Computed values

Compound & System & Functional & Remark & Harmonic-oscillator adsorption free energy at 10 Pa, 200 °C [eV] & Harmonic-oscillator adsorption free energy at 10 Pa, 300 °C [eV] & Harmonic-oscillator adsorption free energy at 10 Pa, 400 °C [eV] \\
\hline
Al(CH3CH(CH2)CH3)2(acac) adsorbed on Al/Cu-terminated θ-CuAl2(101) & acac: acetylacetonate & rev-vdW-DF2 & this method missed its lab check on binding energies & 0.41 & 0.75 & 1.08 \\